Computed values

corundum-type Ga2O3, C_O defect, charge state +4, off-site C (interstitial–vacancy-like), free-carrier scattering neglected, defect concentration 1×10²⁰ cm⁻³ by PBEsol (partly with r2SCAN force constants) + T-matrix and Boltzmann transport (remark: the same calculation in r2SCAN missed its lab check on dopants that give free carriers; the defect's scattering is probably a little low) -> κ_lat perpendicular to c at 300 K 8.80 W/m-K, κ_L ∥ c at 300 K 9.71 W/m-K
OH-terminated amorphous InGaZnO4 (6.9 OH nm⁻²), reaction OH* + aniline → NHPh* + H2O, lateral cell area: 1.16 nm² by optB88-vdW//r2SCAN+rVV10 (remark: not checked against measurements; one patch of a glass that a learned potential made; other bonds change too; the slab has a lower form) -> reaction energy from the separated reactants to the separated products 0.27 eV, desorption energy of the gaseous by-product 0.97 eV
the reaction CCHC* → CHC* + C* on Ir(111) by RPBE//rev-vdW-DF2 -> activation energy (E_a) relative to the adsorbed reactant state 1.25 eV
gaseous Mo(CO)5⁺, doublet, cation of: pentacarbonylmolybdenum by ωB97X-D3(BJ) -> distance from the Mo centre to the nearest ligand C atom 2.010 angstrom, longest Mo–C distance from the central atom to a ligand 2.119 angstrom, smallest carbon–molybdenum–carbon angle 85 °, widest angle at molybdenum between two Mo–C bonds 179 °
monoclinic HfO2 [P21/c], Al on Hf's site next to N on O's site, charge +1, spin 1/2, on the O site with 3 Hf at a mean 2.08 Å, about C1 symmetry, nucleus: Hf with 6 O at 2.06 to 2.24 Å and 1 N at 2.14 Å, 2.14 Å from the atom with the most spin by PBEsol on HSE06 geometries (remark: this charge is never the stable one; the isotropic part lacks core polarization) -> A_iso(¹⁷⁷Hf) -11.0 MHz, axial hyperfine constant b of hafnium-177 with A∥ = a + 2b -0.59 MHz
interstitial C segregated to the (112)[1-10] STGB of C11b-structured WSi2, 0.82 nm² per solute atom by DFT-PBEsol (remark: not checked against measurements) -> Rice-Wang change in work of separation per solute atom, solute at its most stable site on either fracture surface (negative if embrittling) -1.04 eV
freestanding (010)-oriented Hf0.5Zr0.5O2 thin film 6 cation layers thick, cut from the ferroelectric orthorhombic Pca2_1 phase, polarization along c, alternating Hf/Zr cation planes, biaxially strained by -3%, bare surfaces by r2SCAN+rVV10 (remark: the same calculation in HSE06 missed its lab check; the k-mesh can miss a band edge) -> average bulk-referenced IP of the two surfaces 7.95 eV
CH2CC adsorbed on O-precovered Ru(0001) with 3.9 O atoms per nm², simulation cell of 1.02 nm² in the surface plane by optB88-vdW//rev-vdW-DF2 (remark: the same calculation in rev-vdW-DF2 missed its lab check on clean surfaces) -> formation energy referenced to gas-phase CH4 and H2 3.59 eV, change in adsorption energy relative to the clean surface (positive = weaker binding) 0.48 eV
free-standing α-Al2O3(0001) thin film (corundum, R-3c, 8 cation layers), indices for (a, b, c) = (4.8, 4.8, 13.0) Å, 1 H2O(ads) per 20 Å² on each side by r2SCAN+rVV10 (remark: not checked against measurements; sensitive to the arrangement of H) -> magnitude of the vacuum potential step across the slab 0.01 eV, ionization energy shift with respect to the bare film (referenced to the bulk band edge, average of both faces) 1.04 eV
pair of neutral As and Hg atoms in vacuum, sign convention: + for a positive Hg end, state: lowest found by scalar-relativistic r2SCAN -> dipole at 0.8 Å internuclear separation -1.90 D, dipole at 0.9 Å internuclear separation -1.26 D, dipole at 1 Å internuclear separation -0.35 D, dipole at 1.1 Å internuclear separation -0.46 D, dipole at 1.2 Å internuclear separation 0.15 D, dipole at 1.3 Å internuclear separation 0.62 D
Sc-doped wurtzite GaN with Sc on 41.7% of cation sites, confined to alternate (0001) planes, mechanically free, Ga28Sc20N48 cell, homogeneous polarity inversion along the layered hexagonal pathway by DFT-r2SCAN (remark: not checked against measurements) -> energy barrier to polarisation reversal, ΔE_b 166.5 meV per formula unit, relative energy of the reversed state (initial state = 0, dopants not redistributed) 0.1 meV per formula unit
gas-phase reaction Si(iBu)(OMe)3 → Si(OMe)3 + iBu by a collision-limit estimate on PBE0-D3(BJ) (remark: not checked against measurements) -> log10 k_∞ (s⁻¹), upper bound, 200 °C -20.8, log10 k_∞ (s⁻¹), upper bound, 300 °C -13.5, log10 k_∞ (s⁻¹), upper bound, 400 °C -8.4
reactant-complex minimum on the gas-phase potential energy surface for Al(CH3)3 + Si(NH2)(OSiH3)3 → Al(NHSi(OSiH3)3)(CH3)2 + CH4, singlet; second reactant: a molecular model of an amino group on oxide; surface modeled: silicon oxynitride by ωB97M-V//ωB97X-D3(BJ) (remark: not checked against measurements) -> relative enthalpy at 298 K (vs. separated reactants) -89.3 kJ mol⁻¹
gaseous ZrF4(OMe2) by PBE0-D3(BJ) -> permanent electric dipole moment 5.19 D, HOMO energy level -9.21 eV, computed HOMO-LUMO separation 8.59 eV, zero-point vibrational correction 237.5 kJ mol⁻¹, S° at T = 298 K 446 J/(mol K), harmonic frequency of the mode with the highest IR intensity 648 cm⁻¹
amorphous TiO2 with 4.1 OH nm⁻² after the reaction O-H* + MoO2Cl2 → O-MoO2Cl* + HCl, H2 adsorbed, lateral cell area: 1.46 nm² by transition-state theory on optB88-vdW//r2SCAN+rVV10 (remark: not checked against measurements; one patch of a glass that a learned potential made; the precursor's own reaction is doubtful) -> log10 of the rate coefficient for molecular desorption in s⁻¹ at 150 °C 12.3, log10 of the rate coefficient for molecular desorption in s⁻¹ at 250 °C 12.3, log10 of the rate coefficient for molecular desorption in s⁻¹ at 350 °C 12.2, log10 of the rate coefficient for molecular desorption in s⁻¹ at 450 °C 12.1
OH-terminated SiO2(101) (α-cristobalite, single silanols, 4.9 OH nm⁻²), etch step (*NH)SiF3 + H2O(g) → *NH2 + SiF3(OH)(g) (H2O breaking the last Si-N back bond), periodic slab with a lateral area of 1.63 nm² by HSE06-D3(BJ)//r2SCAN+rVV10 (remark: r2SCAN+rVV10 missed its lab check on barriers) -> activation energy E_a with respect to the adsorbed reactant state 1.41 eV, E(TS) − E(separated reactants) 0.63 eV, energy barrier for the back reaction from the adsorbed product complex 1.71 eV
amorphous MoO3 slab with a surface OH density of 4.1 per nm², modeling the native oxide on molybdenum, reaction O-H* + HfCl4 → O-HfCl3* + HCl at a full inhibitor layer of butylphosphonic acid (bound by BuPO3H2 + OH* → PC4H10O3* + H2O; 3.4 per nm²), less one molecule per cell,, A = 1.46 nm², P = 10 Pa by transition-state theory on r2SCAN+rVV10 (remark: not checked against measurements; a structure isn't fully relaxed; from a constrained structure, not a true saddle; one patch of a glass that a learned potential made; the reference layer relaxed to a lower form; with estimated vibrations) -> log10 of the net rate per site in s⁻¹ at 150 °C, ignoring competing reactions 4.2, log10 of the net rate per site in s⁻¹ at 250 °C, ignoring competing reactions 4.1, log10 of the net rate per site in s⁻¹ at 350 °C, ignoring competing reactions 4.1
Si3Ge (P-4m2) with Te on 12.5% of the Ge sites (1.5×10²¹ cm⁻³), ordered alloy, periodic array of neutral dopants, at the undoped r2SCAN lattice, no spin-orbit coupling by TASK on r2SCAN geometries (remark: not checked against measurements) -> energy of the conduction valley at 0.33 of the way from Γ to Z relative to the band edge (undoped host) 0.254 eV, change on doping in the energy of the conduction valley at 0.33 of the way from Γ to Z relative to the band edge 0.225 eV
unsupported (110) nanosheet comprising 8 cationic layers of m-ZrO2 (P21/c), after adsorption of 3 NH3 per 39 Å² on each of the two surfaces by r2SCAN+rVV10 (remark: not checked against measurements; some molecules are loosely bound and turn easily; sensitive to the arrangement of H; the k-mesh can miss a band edge) -> mean IE of the two faces 5.42 eV, electron affinity averaged over both surfaces 1.33 eV, computed energy gap (counting any surface states) 4.09 eV
amorphous indium gallium zinc oxide with an atomic ratio of In:Ga:Zn = 5:1:3, Zn atom (bonded to 5 O at 1.98 to 2.17 Å), sample 2, generated by quenching, no defect introduced by r2SCAN with semicore states (remark: such values missed their lab check; a learned potential made the glass) -> ⁶⁷Zn quadrupolar coupling constant C_Q 19.8 MHz
monoclinic Pt5P2 [C2/c] by rev-vdW-DF2 -> maximum phonon frequency without LO-TO splitting 382 cm⁻¹, zero-point vibrational energy (ZPVE) 0.031 eV per atom, phonon entropy at 298 K per mole of formula units 251.4 J/(mol K)
As on In's site near the interface of Al2O3 on In-terminated InAs(001), 6.8 Å into the InAs from interface 1, the upper cation-terminated (001) face of InAs against Al2O3, at a site bonded to 4 As by HISS (remark: one site in one model; the same calculation in HSE06 missed its lab check) -> +2/+1 CTL relative to the InAs VBM 0.55 eV
substitutional Al on the Si site 3.5 Å below the Ni-terminated δ-Ni2Si(100) surface, indices refer to a cell with b < a < c by rev-vdW-DF2 -> Δz of Al from the topmost clean-surface atoms (positive outward) -3.61 angstrom, off-site displacement of Al 0.10 angstrom, distance between Al and the closest Ni atom 2.35 angstrom, Bader charge on Al 1.83 e, maximal displacement magnitude among host atoms 0.13 angstrom
entrance-channel complex of the gas-phase MoOCl3 + H2O → Mo(OH)2Cl3 addition, total electron spin 1/2 by PW6B95-D3(BJ)//ωB97X-D3(BJ) (remark: not checked against measurements) -> relative enthalpy at 298 K (vs. separated reactants) -82.2 kJ mol⁻¹
cubic W3Ni2N [P4132], at the r2SCAN equilibrium geometry by r2SCAN + SOC -> v_F (Fermi-surface average) 1.86 ×10⁵ m/s
pseudomorphic V on bare ZrN(100) by r2SCAN+rVV10 (remark: this method missed its lab check on wetting) -> per-atom energy of deposited monolayer 1 relative to the unstrained bulk metal (negative if the film wets the substrate) 0.96 eV, differential formation energy per atom of monolayer 2 (reference: unstrained bulk metal) -0.38 eV, differential formation energy per atom of monolayer 3 (reference: unstrained bulk metal) 0.01 eV, excess surface energy of the monolayer-covered substrate over the bare substrate, bulk-metal reference 1.47 J m⁻², E_b(1 ML) = (E_slab + N E_atom − E_ML/slab)/N 3.95 eV
non-crystalline Ga-Zn oxide of metal composition Ga:Zn = 5:1, Ga atom (bonded to 5 O at 1.87 to 2.16 Å), sample 1, generated by quenching, no defect introduced by LAK on r2SCAN geometries (remark: such values missed their lab check; a learned potential made the glass) -> ⁷¹Ga NMR quadrupolar coupling parameter C_Q 15.7 MHz
Zn/Mo co-substituted wurtzite GaN with cation-site fractions of 12.5% Zn and 4.17% Mo, fully relaxed, single Ga40Zn6Mo2N48 SQS by DFT-r2SCAN (remark: the same calculation in r2SCAN+rVV10 missed its lab check) -> ε_∞,⊥ 6.10, high-frequency relative permittivity ε_∞ along c 6.43
the gas-phase dissociative electron attachment e⁻ + SiH3Ph → SiH3 + Ph⁻ by r2SCAN-D4//ωB97X-D3(BJ) (remark: not checked against measurements) -> thermodynamic threshold energy at 0 K 2.95 eV
C_int inside the layer in free-standing InSe monolayer by rev-vdW-DF2 (remark: such values missed their lab check) -> (2+/+) thermodynamic transition level above the valence band edge -0.56 eV, (2+/+) thermodynamic transition level below the conduction band edge 2.03 eV, vacuum-aligned ε(+2/+1) -6.72 eV, (-/2-) thermodynamic transition level above the valence band edge 2.04 eV, (-/2-) thermodynamic transition level below the conduction band edge -0.57 eV, vacuum-aligned ε(-1/-2) -4.12 eV
N(CH3)3 adsorbed on Al-terminated Al3Ti(110) by rev-vdW-DF2 -> adsorption zero-point energy difference, adsorbed minus free state 0.07 eV, Bader charge on the adsorbate (net) -0.11 e, work-function difference between the surface with and without the adsorbate, one adsorbate per 1.4 nm² -0.81 eV, upper end of the adsorbate's harmonic vibrational spectrum 3025 cm⁻¹
non-crystalline In-Ga oxide of metal composition In:Ga = 1:1, O atom (bonded to 2 In and 1 Ga; 3.29 Å from the defect) at an O vacancy holding two H (charge +2; as one H on metal and a hydroxyl; the missing O was bonded to 2 In and 1 Ga; nearest metals Ga at 1.9 Å, In at 2.3 Å, In at 2.3 Å, Ga at 3.6 Å and In at 3.7 Å) by LAK on r2SCAN geometries (remark: such values missed their lab check; a learned potential made the glass) -> ¹⁷O quadrupole coupling constant (C_Q) 3.51 MHz